- rhombohedral lanthanum aluminate (10-14) covered by lanthanum tantalate (100): r2SCAN+rVV10 with HSE06 band edges valence offset (film less substrate) -0.106 eV, conduction offset (film less substrate) -0.351 eV
- nickel fluoride (100) covered by InGaSb2(100) [zincblende (110)]: r2SCAN+rVV10 with HSE06 band edges valence offset (film less substrate) 3.88 eV, conduction offset (film less substrate) -2.00 eV
- indium arsenide (100) covered by actinium oxybromide (001): r2SCAN+rVV10 with HSE06 band edges valence offset (film less substrate) -2.69 eV, conduction offset (film less substrate) 2.20 eV
- I41/a BaMoO4(101) on P42/mnm TiO2(101): r2SCAN+rVV10 with HSE06 band edges valence offset (film less substrate) -1.32 eV, conduction offset (film less substrate) 0.831 eV
- strontium indate (100) covered by silicon(111): r2SCAN+rVV10 with HSE06 band edges valence offset (film less substrate) 2.93 eV, conduction offset (film less substrate) 0.560 eV
- trigonal silica(10-11) covered by InGaAs2(100) [zincblende (110)], fit 2: r2SCAN+rVV10 with HSE06 band edges valence offset (film less substrate) 3.55 eV, conduction offset (film less substrate) -3.76 eV
- Pmc21 ScAlN2(010) [wurtzite (10-10)] on P3221 SiO2(01-11), fit 3: r2SCAN+rVV10 with HSE06 band edges valence offset (film less substrate) 3.07 eV, conduction offset (film less substrate) -0.580 eV
- AlInP2(112) [zincblende (110)] covered by trigonal silicon nitride (10-10): r2SCAN+rVV10 with HSE06 band edges valence offset (film less substrate) -1.95 eV, conduction offset (film less substrate) 2.00 eV